r²SCAN+rVV10 gives a neutral gold vacancy defect (v$_\text{Au}$) (10-fold site) in Au$_5$AgSb [P4/mmm, #123] (relative to the pure elements, supercell of 28 atoms) an E$_f$ of 0.46 eV.
DFT (r2SCAN) predicts that the (0 1 0) surface of TaW$_3$Mo$_4$ [Immm, #71] (film thickness 4.5 Å) has a specific surface energy of 3.09 J/m².